Computed values

compound	symmetry	functional	mean on site force constant (Mn) [N/m]	mean on site force constant (Ta) [N/m]	mean on site force constant (S) [N/m]
MnTa4S8	P6_3/mmc	DFT (r2SCAN)	80	285	186